Calculated properties

SiAsTe3 (R-3), O on Te's site
functional: r2SCAN+rVV10 with HSE06 band edges
remark: further charges may be stable
(0/2-) charge transition level above the VBM: 0.76 eV
(0/2-) charge transition level below the CBM: 0.27 eV